DFT results

Compound; Space group; Case; measured; Theory; Result
trigonal PdNiAgIn2; P3m1, no. 156; pressure: 12 GPa; -; GGA-PBEsol; resistivity at 300 K 8 μΩ cm
ZnTe; P3m1; -; ZnTe (F-43m): band gap 2.3 eV (300 K); PBEsol0; theoretical band gap 2.8 eV